DFT results

With r²SCAN, we obtain for W3Sc2Ge4 in Pnma a net spin moment of 0.00 μB/atom.